First-principles data

Calculations on the (0001) face of DyH2I in R-3m with r2SCAN+rVV10 (remark: 4f levels left out) yield a semilocal electron affinity of 3.28 eV and a semilocal ionisation energy of 5.15 eV.

With r2SCAN+rVV10, we obtain for the (100) surface of KNbSBr4 in C2 a semilocal electron affinity of 5.32 eV and a semilocal ionisation energy of 7.13 eV.

Calculations on the (10-14) face of O3-NaCrO2 in R-3m with r2SCAN+rVV10 yield a semilocal electron affinity of 0.89 eV and a semilocal ionisation energy of 3.81 eV.

Calculations on the (001) face of FeNbO4 in C2/m with r2SCAN+rVV10 yield a semilocal electron affinity of 4.71 eV and a semilocal ionisation energy of 6.54 eV.

With r2SCAN+rVV10, we obtain for the (110) face of BiInO3 in Pna21 (remark: about 0.7 eV more on a face of like energy; a learned potential puts a cut that couldn't be used 0.13 J/m² lower) a semilocal electron affinity of 2.18 eV and a semilocal ionisation energy of 5.59 eV.

Calculations on the (01-12) face of Ba2SrTeO6 in R-3 with r2SCAN+rVV10 (remark: from the mean of two faces 0.7 eV apart; about 1.3 eV less on a face of like energy) yield a semilocal electron affinity of 0.58 eV and a semilocal ionisation energy of 4.91 eV.

With r2SCAN+rVV10, we obtain for the (100) surface of Ge3P4 in P-43m a semilocal electron affinity of 4.99 eV and a semilocal ionisation energy of 5.32 eV.

Calculations on the (10-11) face of CdAs2O6 in P-31m with r2SCAN+rVV10 yield a semilocal electron affinity of 5.43 eV and a semilocal ionisation energy of 8.51 eV.